First-principles data

| Compound | System | Theory | Remark | Result |
|---|---|---|---|---|
| gaseous NC4H8 | name: the neutral radical of the pyrrolidino ligand | binary-encounter-Bethe (BEB) theory on G0W0 levels//ωB97X-D3(BJ) | this method missed its lab check | maximum total EI cross section 13.0 Å² |
| gaseous Ga(CF3) | name: (trifluoromethyl)gallium | binary-encounter-Bethe (BEB) theory on G0W0 levels//ωB97X-D3(BJ) | this method missed its lab check | maximum total EI cross section 8.48 Å² |
| gaseous SiH2Ph | name: dihydrido(phenyl)silicon | binary-encounter-Bethe (BEB) theory on Hartree-Fock orbitals with an ωB97M-V threshold | this method missed its lab check | maximum total EI cross section 16.4 Å² |
| gaseous SiHClI2 | name: chlorodiiodosilane | binary-encounter-Bethe (BEB) theory on G0W0 levels//ωB97X-D3(BJ) | this method missed its lab check | maximum total EI cross section 17.6 Å² |
| gaseous GeOI2 | name: diiodooxogermanium | binary-encounter-Bethe (BEB) theory on Hartree-Fock orbitals with an ωB97M-V threshold | this method missed its lab check | maximum total EI cross section 13.6 Å² |
| gaseous SiMe2(iBu) | name: isobutyldimethylsilicon | binary-encounter-Bethe (BEB) theory on G0W0 levels//ωB97X-D3(BJ) | this method missed its lab check | maximum total EI cross section 22.4 Å² |
| gaseous AlF2Br | name: bromodifluoroaluminium | binary-encounter-Bethe (BEB) theory on Hartree-Fock orbitals with an ωB97M-V threshold | this method missed its lab check | maximum total EI cross section 7.48 Å² |
| gaseous MoCl3(OMe) | name: trichloro(methoxo)molybdenum | binary-encounter-Bethe (BEB) theory on G0W0 levels//ωB97X-D3(BJ) | not checked against measurements | maximum total EI cross section 19.9 Å²; electron impact energy at maximum σ_ion 73 eV |
| gaseous SnMe2(NMe2) | name: (dimethylamido)dimethyltin | binary-encounter-Bethe (BEB) theory on G0W0 levels//ωB97X-D3(BJ) | this method missed its lab check | maximum total EI cross section 20.1 Å² |
| gaseous SiCl3(OCH2CF3) | name: trichloro(2,2,2-trifluoroethoxy)silane | binary-encounter-Bethe (BEB) theory on G0W0 levels//ωB97X-D3(BJ) | this method missed its lab check | maximum total EI cross section 20.2 Å² |
| gaseous MgH(NHMe) | name: hydrido(methylamido)magnesium | binary-encounter-Bethe (BEB) theory on Hartree-Fock orbitals with an ωB97M-V threshold | this method missed its lab check | maximum total EI cross section 9.01 Å² |
| gaseous [AlMe2Cl]2 | name: chlorodimethylaluminium dimer | binary-encounter-Bethe (BEB) theory on G0W0 levels//ωB97X-D3(BJ) | this method missed its lab check | maximum total EI cross section 25.6 Å² |
| gaseous WFCl3 | name: trichlorofluorotungsten | binary-encounter-Bethe (BEB) theory on G0W0 levels//ωB97X-D3(BJ) | not checked against measurements | maximum total EI cross section 16.0 Å²; electron impact energy at maximum σ_ion 74 eV |
| gaseous In(AsH3) | name: (arsine)indium | binary-encounter-Bethe (BEB) theory on G0W0 levels//ωB97X-D3(BJ) | this method missed its lab check | maximum total EI cross section 11.4 Å² |
| gaseous Ag(PH3) | name: (phosphine)silver | binary-encounter-Bethe (BEB) theory on G0W0 levels//ωB97X-D3(BJ) | not checked against measurements | maximum total EI cross section 11.7 Å²; electron impact energy at maximum σ_ion 66 eV |
| gaseous AlH2(OtBu) | name: (tert-butoxo)dihydridoaluminium | binary-encounter-Bethe (BEB) theory on Hartree-Fock orbitals with an ωB97M-V threshold | this method missed its lab check | maximum total EI cross section 15.3 Å² |
| gaseous SnH(NMe2)2 | name: bis(dimethylamido)hydridotin | binary-encounter-Bethe (BEB) theory on G0W0 levels//ωB97X-D3(BJ) | this method missed its lab check | maximum total EI cross section 22.5 Å² |
| gaseous SiMe3(NC4H8) | name: trimethyl(pyrrolidino)silane | binary-encounter-Bethe (BEB) theory on G0W0 levels//ωB97X-D3(BJ) | this method missed its lab check | maximum total EI cross section 26.8 Å² |
| gaseous V(NH2)3 | name: triamidovanadium | binary-encounter-Bethe (BEB) theory on G0W0 levels//ωB97X-D3(BJ) | not checked against measurements | maximum total EI cross section 13.5 Å²; electron impact energy at maximum σ_ion 77 eV |
| gaseous GeClBr | name: bromochlorogermylene | binary-encounter-Bethe (BEB) theory on G0W0 levels//ωB97X-D3(BJ) | this method missed its lab check | maximum total EI cross section 11.5 Å² |
| gaseous Ga(NMe2)2 | name: bis(dimethylamido)gallium | binary-encounter-Bethe (BEB) theory on G0W0 levels//ωB97X-D3(BJ) | this method missed its lab check | maximum total EI cross section 21.0 Å² |
| gaseous FeCpMe(CO)2 | name: dicarbonyl(cyclopentadienyl)(methyl)iron | binary-encounter-Bethe (BEB) theory on Hartree-Fock orbitals with an ωB97M-V threshold | not checked against measurements | maximum total EI cross section 21.3 Å²; electron impact energy at maximum σ_ion 88 eV |
| gaseous Al(SH)3 | name: tris(sulfanyl)aluminium | binary-encounter-Bethe (BEB) theory on Hartree-Fock orbitals with an ωB97M-V threshold | this method missed its lab check | maximum total EI cross section 14.5 Å² |
| gaseous WCl6 | name: tungsten hexachloride | binary-encounter-Bethe (BEB) theory on G0W0 levels//ωB97X-D3(BJ) | not checked against measurements | maximum total EI cross section 25.3 Å²; electron impact energy at maximum σ_ion 68 eV |
| gaseous Ni(CO)3(NMe3) | name: tricarbonyl(trimethylamine)nickel | binary-encounter-Bethe (BEB) theory on G0W0 levels//ωB97X-D3(BJ) | not checked against measurements | maximum total EI cross section 24.7 Å²; electron impact energy at maximum σ_ion 90 eV |